Simulation summary

compound & symmetry & method & structural energy difference relative to the R3m form [meV atom⁻¹] \\
\hline
SiC & P63/mmc & MACE-MPA-0 (machine-learned potential) & 895.7 \\